DFT results

junction of amorphous HfO2 and amorphous SiO2 between TiN(001) slabs with its oxygen content raised by 1.7 atoms per square nanometer, O atom (bonded to 3 Hf at 2.02 to 2.12 Å; 4.2 Å into the amorphous HfO2 from the electrode's outer plane) in a stack by r2SCAN ΔSCF (remark: atoms' shifts narrowly missed their lab check; one small model of the interface; the oxide's binding energies are probably too high) → core-level O 1s binding energy (from the Fermi level, calibrated to one measured line) 531.57 eV
amorphous Al2O3 with a surface OH density of 7.2 nm⁻², surface O atom (bonded to 3 Al; 3.3 Å below the adsorbate-free surface's top heavy atom) beside reacted Ta(NMe2)5 (turned into C10H31N5Ta (with H from the slab, on O)), surface coverage 0.45 nm⁻² by r2SCAN ΔSCF on r2SCAN+rVV10 geometries (remark: its lab check passed, but had no case like this; one small patch, and a learned potential made the glass; the surface is metastable, as it has a lower form; other products may be lower) → core-level O 1s binding energy (from the vacuum level of the adsorbate-free surface, calibrated to one measured line) 536.61 eV, core-level O 1s binding-energy shift (relative to the substrate's own line) 0.58 eV, initial-state part of the O 1s shift (relative to the substrate's own line) 0.62 eV, final-state (screening) part of the O 1s shift (relative to the substrate's own line) -0.04 eV